Calculated properties

amorphous In-Ga-Zn oxide (In:Ga:Zn = 3:2:1), O atom (bonded to 1 In, 1 Ga and 1 Zn; 3.78 Å from the defect) at an O vacancy (charge 0; the missing O was bonded to 1 In, 1 Ga and 1 Zn; nearest metals Zn at 1.6 Å, Ga at 1.6 Å, In at 2.2 Å, Ga at 3.2 Å and Ga at 3.7 Å) by LAK on r2SCAN geometries (remark: such values missed their lab check; a learned potential made the glass) => ¹⁷O C_Q 4.48 MHz